Computed values

monoclinic ordered Cs0.5Rb0.5AlS2 in C2, no. 5, -3% uniaxial strain along [010] by r2SCAN meta-GGA → lowest q = 0 optical phonon frequency ν_opt (minus sign if imaginary) 33.70 1/cm, relative permittivity εr (electronic contribution, averaged over directions) 3.272, orientationally averaged refractive index in the long-wavelength limit 1.809
tetradymite-type Sb2SeTe2 by DFT-LDA → lowest q = 0 optical phonon frequency ν_opt (minus sign if imaginary) 51.32 1/cm
triclinic ordered Al0.5Ga1.5Se3 in P1, no. 1 by r2SCAN meta-GGA → lowest q = 0 optical phonon frequency ν_opt (minus sign if imaginary) 53.79 1/cm
tetragonal ReAg8 in I4/mmm, no. 139 by DFT (PBEsol) → lowest q = 0 optical phonon frequency ν_opt (minus sign if imaginary) 89.02 1/cm
ε-Ti2N in P42/mnm by PET-OMAD-S (machine-learned potential) → lowest q = 0 optical phonon frequency ν_opt (minus sign if imaginary) -349.3 1/cm
tetragonal HfPd2Mn in I4/mmm, no. 139 by DFT (PBEsol) (remark: doubtful: differences from other cells or methods may come from unequal k-meshes, smearings or other settings) → lowest q = 0 optical phonon frequency ν_opt (minus sign if imaginary) 137.3 1/cm
rhombohedral Sc2CF2 in R-3m, no. 166, +2.25% biaxial strain in the (0001) plane by r²SCAN+D3(BJ) → lowest q = 0 optical phonon frequency ν_opt (minus sign if imaginary) 169.2 1/cm
hexagonal Ti2AgPdGa2 in P-6m2, no. 187, at 12 GPa by DFT (PBEsol) → lowest q = 0 optical phonon frequency ν_opt (minus sign if imaginary) 81.65 1/cm